| Compound | Symmetry | Theory | Remark | Result |
|---|---|---|---|---|
| LaIrIn2 | Cmcm, No. 63 | r2SCAN meta-GGA | - | C44 44.9 GPa; C55 65.0 GPa; C66 10.1 GPa |
| TiS2 | I4/m, No. 87 | r2SCAN meta-GGA | elastically unstable | C16 -10.4 GPa |
| Ta5VC6 | C2/m, No. 12 | r2SCAN meta-GGA | - | C44 253 GPa; C55 247 GPa; C66 223 GPa; C15 -39.5 GPa; C25 34.1 GPa; C35 -6.2 GPa |
| Mn3Rh3Pt2 | Cmmm, No. 65 | r2SCAN meta-GGA | - | C44 133 GPa; C55 127 GPa; C66 131 GPa |
| Cs3HSe2O8 | C2/c, No. 15 | r2SCAN meta-GGA | - | C44 11.6 GPa; C55 11.7 GPa; C66 8.2 GPa; C15 0.1 GPa; C25 5.0 GPa; C35 -1.3 GPa |
| GaAlS3 | Cmc21 | r²SCAN+rVV10 | - | C44 7.5 GPa; C55 45.6 GPa; C66 16.8 GPa |
| La4In | P2_1/c, No. 14 | r2SCAN meta-GGA | - | C11 47.2 GPa; C12 24.9 GPa; C13 19.1 GPa; C22 63.4 GPa; C23 24.0 GPa; C33 59.5 GPa |
| Zr2PtGa8 | P4/mmm, No. 123 | r2SCAN meta-GGA | - | C11 167 GPa; C12 65.8 GPa; C13 89.5 GPa; C33 173 GPa; C44 43.6 GPa; C66 37.8 GPa |
| Cu5In2S7 | C2, No. 5 | r2SCAN meta-GGA | - | C44 34.9 GPa; C55 21.6 GPa; C66 36.0 GPa; C15 -12.2 GPa; C25 0.4 GPa; C35 10.1 GPa |
| SrAlF5 | P2_1/c, No. 14 | r2SCAN meta-GGA | - | C46 -8.7 GPa |
| C23H34O3 | P1, No. 1 | r²SCAN+rVV10 | - | C11 18.2 GPa; C12 10.2 GPa; C13 14.2 GPa; C22 23.2 GPa; C23 11.8 GPa; C33 22.7 GPa |
| Sr2GeAsN | P21/m | r2SCAN meta-GGA | - | C44 34.7 GPa; C55 25.8 GPa; C66 17.7 GPa; C15 -9.4 GPa; C25 2.4 GPa; C35 8.2 GPa |
| HfCoCu | Cmcm | r2SCAN meta-GGA | - | C44 52.2 GPa; C55 105 GPa; C66 71.3 GPa |
| C14H20O6 | P-1 | r²SCAN+rVV10 | - | C44 3.3 GPa; C55 3.7 GPa; C66 9.4 GPa; C14 -0.9 GPa; C15 0.8 GPa; C16 0.6 GPa |
| Ta12WO33 | C2 | r2SCAN meta-GGA | - | C44 55.6 GPa; C55 99.2 GPa; C66 52.4 GPa; C15 -54.6 GPa; C25 -3.6 GPa; C35 60.5 GPa |
| C32H32CuN2O10 | P-1, No. 2 | r²SCAN+rVV10 | - | C11 23.5 GPa; C12 24.7 GPa; C13 10.8 GPa; C22 55.3 GPa; C23 9.6 GPa; C33 18.8 GPa |
| Mn3CoRh2As3 | Amm2, No. 38 | r2SCAN meta-GGA | - | C11 182 GPa; C12 86.6 GPa; C13 79.3 GPa; C22 239 GPa; C23 89.9 GPa; C33 195 GPa |
| Y2SnSe4 | C2/m | r²SCAN+rVV10 | - | C11 58.1 GPa; C12 31.4 GPa; C13 31.7 GPa; C22 89.6 GPa; C23 31.2 GPa; C33 85.4 GPa |
| BiSc3Te2 | Immm, No. 71 | r²SCAN+rVV10 | - | C44 22.6 GPa; C55 71.4 GPa; C66 22.4 GPa |
| C3H12NNaO8P2 | P-1, No. 2 | r²SCAN+rVV10 | - | C45 -5.7 GPa; C46 -3.1 GPa; C56 0.9 GPa |
| Ag2AsPS4 | P1, No. 1 | r²SCAN+rVV10 | - | C44 18.1 GPa; C55 21.3 GPa; C66 10.1 GPa; C14 2.4 GPa; C15 2.2 GPa; C16 -4.9 GPa |
| GdNbO4 | C2/c, No. 15 | r2SCAN meta-GGA | - | C46 1.2 GPa |
| Y2ScAgO | P4/mmm, No. 123 | r2SCAN meta-GGA | - | C11 158 GPa; C12 35.7 GPa; C13 67.3 GPa; C33 171 GPa; C44 52.4 GPa; C66 53.2 GPa |
| C6H4O2N2 | P-1, No. 2 | r²SCAN+rVV10 | - | C11 25.5 GPa; C12 6.5 GPa; C13 8.8 GPa; C22 17.9 GPa; C23 8.4 GPa; C33 35.0 GPa |